Computed values

According to r²SCAN, a (1 1 0) slab of Ca2YAg (#99) (7.7 Å thick) has a work function φ of 2.87 eV. At the r2SCAN+rVV10 level, a sheet of HfCrS2Te2 (P2/m) (1 layer) shows a work function φ of 5.61 eV. According to GGA-PBEsol, the (100) surface of NbRh5 (Cmmm) (3.8 Å film) has a work function φ of 4.89 eV. According to HISS, a (1 0 0) slab of Ti4N3 (#139) (6.3 Å thick) has a work function φ of 2.67 eV. According to HSE, the (110) surface of Nb2IrPd (P4/mmm) (4.0 Å film) has a work function φ of 4.23 eV. At the r²SCAN level, a (0 1 0) slab of CaMg5Sn6 (#12) (21.5 Å thick) shows a work function φ of 3.81 eV. According to r2SCAN+rVV10, a (10-10) slab of La3Pt2NiSn3 (#189) (6.6 Å thick) has a work function φ of 2.75 eV. According to GGA-PBEsol, the (11-20) surface of WRuNiSi3 (R3m) (3.9 Å film) has a work function φ of 4.85 eV. According to HSE, a (1 1 0) slab of AuCd-type MoPt (8.1 Å thick) has a work function φ of 4.47 eV. According to rev-vdW-DF2, a sheet of OsOF3 (Cmcm) (2 layers) has a work function φ of 7.93 eV. At the DFT-LDA level, a freestanding sheet of ordered InSbSe1.5Te1.5 (#1) (layer number N = 1) (remark: doubtful) shows a work function φ of 5.35 eV. At the optB88-vdW level, a (0 0 1) slab of La2Rh2Zn (#15) (3.8 Å thick) shows a work function φ of 2.24 eV. At the optB88-vdW level, a (1 1 0) slab of Ca2In2Bi3 (#12) (8.7 Å thick) shows a work function φ of 3.88 eV. At the r²SCAN level, a (1 1 0) slab of TaW (#227) (9.1 Å thick) shows a work function φ of 4.83 eV. At the HSE level, a (001) film of La4GeSb (about 9 Å thick (on the ordered crystal's own axes), with Bi for the outermost Sb) shows a work function φ of 3.52 eV. At the MS1 level, a (100)-oriented film of La2Rh2Bi (film thickness ~8 Å, plane indexed on the ordered lattice, Nd replacing the outermost La atoms) shows a work function φ of 2.88 eV.